Computed values

ZrSb2 (P4/nmm, #129) / r2SCAN meta-GGA / density 7.53 g/cm³ / energy above competing phases 65 meV/atom / cohesive energy 4.16 eV/atom / states at Fermi level 0.39 per eV per atom
Cu2ThTi2O7 (Cmcm), (100) surface / r2SCAN meta-GGA / ionization energy 5.3 eV
CsScS2 (I-42d) / HSE06 hybrid DFT / calculated least direct gap 3.97 eV / calculated band gap with spin-orbit coupling 3.95 eV
Zn4Mg15O19 (C2/m, #12) / HSE06 hybrid DFT / energy of formation -2.5 eV/atom
Fe3Co5 (Cmmm) / r2SCAN meta-GGA / shear modulus 108 GPa / Young's modulus 275 GPa
IrRbO3 (P63/mmc, #194) / HSE06 hybrid DFT / calculated least direct gap 0.43 eV
WZr15N16 (110) (Cmmm, #65) / r2SCAN meta-GGA / surface energy 1.5 J/m2
A15 Zr3Au (Pm-3n) / LAK / net moment 0.0 μB/atom